| Crystal | Symmetry | Method | Lattice constant a [Å] | Lattice constant c [Å] |
|---|---|---|---|---|
| CuSiY | P4/nmm | DFT (r2SCAN) | 4.089 | 6.582 |